With PBEsol+SOC, we obtain for rhombohedral SnZr₂B in R-3m, rhombohedral (remark: doubtful) a Fermi velocity averaged over the Fermi surface of 5.609 10⁵ m/s.

With WC, we obtain for orthorhombic AlInPSb in Pmmm, orthorhombic (cell parameters taken from InGaPSb) (remark: doubtful) a Fermi velocity averaged over the Fermi surface of 8.580 10⁵ m/s.

Calculations on hexagonal TiPo in P6₃/mmc, hexagonal with r2SCAN yield a Fermi velocity averaged over the Fermi surface of 1.328 10⁵ m/s.

Calculations on BaPbAsCl in Pmm2 with rVV10 (remark: doubtful) yield a Fermi velocity averaged over the Fermi surface of 4.153 10⁵ m/s.

Calculations on tetragonal Ga₂NiTa in P4/mmm, tetragonal with HSE06 (remark: doubtful) yield a Fermi velocity averaged over the Fermi surface of 6.614 10⁵ m/s.

Calculations on rhombohedral phosphorus in R-3m, rhombohedral with LDA (remark: doubtful) yield a Fermi velocity averaged over the Fermi surface of 6.110 10⁵ m/s.

Calculations on orthorhombic trinickel aluminide in Cmmm, orthorhombic with PBEsol (remark: doubtful) yield a Fermi velocity averaged over the Fermi surface of 2.281 10⁵ m/s.

With AM05, we obtain for hexagonal mercuric telluride in P6₃/mmc, hexagonal (P = 4 GPa) a Fermi velocity averaged over the Fermi surface of 3.877 10⁵ m/s.

With WC, we obtain for cubic BiPbAu in F-43m, cubic (remark: doubtful: the k-mesh, or the interpolation on it, may be too coarse) a Fermi velocity averaged over the Fermi surface of 7.992 10⁵ m/s.

With WC, we obtain for rhombohedral VAuTe₂ in R-3m, rhombohedral (P = 15 GPa) (remark: doubtful) a Fermi velocity averaged over the Fermi surface of 2.907 10⁵ m/s.

With LDA, we obtain for PbS in Pm-3m (at 6 GPa) a Fermi velocity averaged over the Fermi surface of 6.552 10⁵ m/s.

Calculations on hexagonal titanium in P6/mmm, hexagonal (uniaxially strained by +1% along [0001], zero transverse strain) with TPSS yield a Fermi velocity averaged over the Fermi surface of 2.234 10⁵ m/s, an E_strained − E_unstrained of 0.701 meV/atom and a uniaxial stress (tension positive) of 2.604 GPa.

With HSE06, we obtain for tetragonal CuAg in P4/mmm, tetragonal (uniaxially strained by -1% along [100]) (remark: doubtful) a Fermi velocity averaged over the Fermi surface of 15.08 10⁵ m/s.

With r2SCAN, we obtain for tetragonal Ag₃Ni in I4/mmm, tetragonal a Fermi velocity averaged over the Fermi surface of 5.985 10⁵ m/s.

With PBEsol, we obtain for L12 Pt₃Er a Fermi velocity averaged over the Fermi surface of 1.991 10⁵ m/s, a spin polarization near E_F of -57.35 %, a G_Hill of 84.38 GPa, an E_VRH of 221.8 GPa, a single-crystal elastic constant C11 of 283.8 GPa and a single-crystal elastic constant C12 of 156.4 GPa.

Calculations on tetragonal indium bismuthide in P4/nmm, tetragonal (biaxial ε_∥ = +3%, (100) plane) with r2SCAN (remark: doubtful) yield a Fermi velocity averaged over the Fermi surface of 5.488 10⁵ m/s and an E_strained − E_unstrained of 5.772 meV/atom.

Calculations on orthorhombic AuSbTe₂ in Cmmm, orthorhombic with WC (remark: doubtful) yield a Fermi velocity averaged over the Fermi surface of 8.818 10⁵ m/s.

Calculations on L12 uranium trialuminide (uniaxially strained by +1.5% along [001]) with TM (remark: not the ground state; doubtful) yield a Fermi velocity averaged over the Fermi surface of 2.521 10⁵ m/s.

Calculations on tetragonal AlAuV₂ in I4/mmm, tetragonal with PBEsol (remark: doubtful) yield a Fermi velocity averaged over the Fermi surface of 3.372 10⁵ m/s.

With PBEsol, we obtain for hexagonal Ni₃Co in P-6m2, hexagonal (biaxial ε_∥ = +1.5%, (0001) plane) a Fermi velocity averaged over the Fermi surface of 2.342 10⁵ m/s, a spin polarization near E_F of -77.25 %, a maximum site-projected spin moment of 1.690 Bohr magnetons, an E_strained − E_unstrained of 6.441 meV/atom and an average in-plane stress (tensile positive) of 6.271 GPa. Experiment gives unstrained Ni3Co (Fm-3m) an ordered moment of 1.9 μB (for Co, neutron diffraction).

Calculations on cubic SnTi₃ in Pm-3m, cubic (biaxial ε_∥ = +0.8%, (001) plane) with PBEsol yield a Fermi velocity averaged over the Fermi surface of 1.887 10⁵ m/s, an E_strained − E_unstrained of 0.352 meV/atom and an average in-plane stress (tensile positive) of 0.319 GPa.

With PBEsol, we obtain for rhombohedral NiErO₂ in R-3m, rhombohedral (remark: not the ground state) a Fermi velocity averaged over the Fermi surface of 0.662 10⁵ m/s and a maximum site-projected spin moment of 2.707 Bohr magnetons.

With TM, we obtain for TiRh in P4/mmm (-3% uniaxial strain along [001]) a Fermi velocity averaged over the Fermi surface of 3.347 10⁵ m/s and a uniaxial stress (tension positive) of -2.666 GPa.

Calculations on cubic InCuAuHf in F-43m, cubic (cell parameters taken from HfPdCuIn) with PBEsol+SOC (remark: doubtful) yield a Fermi velocity averaged over the Fermi surface of 6.911 10⁵ m/s.

Calculations on ZnNiN in P4/mmm with vdW-DF2 yield a Fermi velocity averaged over the Fermi surface of 2.556 10⁵ m/s, a G_Hill of 29.34 GPa, an E_VRH of 81.32 GPa, a single-crystal elastic constant C11 of 141.2 GPa, a single-crystal elastic constant C12 of 64.42 GPa and a single-crystal elastic constant C13 of 93.57 GPa.

Calculations on hexagonal close-packed tantalum metal with r2SCAN (remark: doubtful) yield a Fermi velocity averaged over the Fermi surface of 4.649 10⁵ m/s.

With revTPSS, we obtain for SiGa in I-4m2 (remark: doubtful) a Fermi velocity averaged over the Fermi surface of 11.86 10⁵ m/s.

With PBEsol, we obtain for tetragonal AuNiAg₂ in P4/mmm, tetragonal a Fermi velocity averaged over the Fermi surface of 4.583 10⁵ m/s.

With rVV10, we obtain for tetragonal PdMn in P4/mmm, tetragonal (P = 6 GPa) (remark: not the ground state) a Fermi velocity averaged over the Fermi surface of 5.104 10⁵ m/s, a spin polarization near E_F of -46.86 % and a maximum site-projected spin moment of 3.904 Bohr magnetons. When PdMn (CuAuI type, P4/mmm) at ambient pressure is measured, the ordered moment is 4.4 μB (for Mn, 298 K, neutron diffraction).

With PBEsol, we obtain for tetragonal CoIr₂Zr in P4/mmm, tetragonal (biaxial ε_∥ = -1.2%, (100) plane) a Fermi velocity averaged over the Fermi surface of 4.003 10⁵ m/s, an E_strained − E_unstrained of 5.817 meV/atom and an average in-plane stress (tensile positive) of -5.213 GPa.

With rSCAN, we obtain for cubic scandium phosphide in Pm-3m, cubic (remark: doubtful) a Fermi velocity averaged over the Fermi surface of 3.365 10⁵ m/s.

With WC, we obtain for Cu3Li in Pm-3m (remark: doubtful) a Fermi velocity averaged over the Fermi surface of 7.583 10⁵ m/s.